Crystal; Space group; System; Functional; (10-10) out-of-plane strain [%]
MgZnSSe; R3m, No. 160; +3% biaxial strain in the (10-10) plane; r2SCAN; -2.555
Pd2CuSn4; R-3m, No. 166; -1.6% biaxial strain in the (10-10) plane; r2SCAN; 1.980
CdAl4As4S; R3m, No. 160; -0.5% biaxial strain in the (10-10) plane; PBEsol; 0.378
delafossite PdCoO2; R-3m, No. 166; +1.6% biaxial strain in the (10-10) plane; r2SCAN; -1.287
YScAl2N4; R3m, No. 160; -1.6% biaxial strain in the (10-10) plane; r2SCAN; 1.142
In2Ga3As2Sb3; R3m, No. 160; -1% biaxial strain in the (10-10) plane; r2SCAN; 0.753
Y2In2GaN5; R-3m, No. 166; -0.75% biaxial strain in the (10-10) plane; HSE06; 0.734
ReB2; R-3m; +0.8% biaxial strain in the (10-10) plane; r2SCAN; -0.480